Computed values

At the HSE06 level, a silicon vacancy near the interface between SiO2 and Si0.75Ge0.25(001) strained to the Si lattice (3.5 angstroms inside the Si0.75Ge0.25 from interface 1, at a site with 1 Ge and 3 Si bonds) (remark: one site in one model; a metastable level; the defect moves or rebonds away from this site; a nearby site is lower; a lower state of another sort isn't counted; this method missed its lab check) shows an ε(+2/+1) − E_VBM, Si0.75Ge0.25 of 0.00 eV, an EC − Et (+2/+1, Si0.75Ge0.25) of 0.92 eV, an E(+2/+1) − EV, with EV of amorphous SiO2 of 3.73 eV and a trap depth below the conduction band of amorphous SiO2, +2/+1 transition of 3.74 eV.
At the HISS level, a Si dangling bond (backed by two Si and one Ge) with B in place of the Si near the interface of HfO2/SiO2 on Si0.75Ge0.25(001) strained to Si (d = 0.5 Å into Si0.75Ge0.25, measured from interface 1 (SiO2 on the upper (001) face of Si0.75Ge0.25)) (remark: one site in one model; the same calculation in HSE06 missed its lab check) shows an ε(0/-1) − E_VBM, Si0.75Ge0.25 of 0.95 eV.
At the r2SCAN level, B on Si's site with added H near the interface of pseudomorphic Si0.75Ge0.25 on Si(001) (3.4 Å from interface 1 on the Si side) (remark: one site in one model; one charge is only metastable; the passivant doesn't stay bonded at the defect; the same calculation in HSE06 missed its lab check) shows an ε(0/-1) − E_VBM, Si0.75Ge0.25 of 1.41 eV and an ε(0/-2) − E_VBM, Si0.75Ge0.25 of 0.84 eV.